Computed values

We ran SOGGA on AgRuGa in Pmmm and found that its lowest q = 0 optical phonon frequency ν$_{opt}$ (minus sign if imaginary) is 45.27 cm⁻¹.